First-principles data

## Hf2SiGeO8 (space group P-1)
PBE results
mean nearest-neighbour (NN) distance of silicon for a coordination number of 6: 1.848 Å

## SnSiO4 (space group Pnc2)
r2SCAN results
mean nearest-neighbour (NN) distance of silicon for a coordination number of 6: 1.852 Å

## Sn2SiHfO8 (space group Pmmm)
PBEsol results
mean nearest-neighbour (NN) distance of silicon for a coordination number of 6: 1.912 Å

## SnSiGe2O8 (space group P2/m)
PBE results
mean nearest-neighbour (NN) distance of silicon for a coordination number of 6: 1.844 Å
mean nearest-neighbour (NN) distance of germanium for a coordination number of 6: 1.923 Å

## Ti3SiO8 (space group Immm)
r2SCAN results
mean nearest-neighbour (NN) distance of silicon for a coordination number of 6: 1.811 Å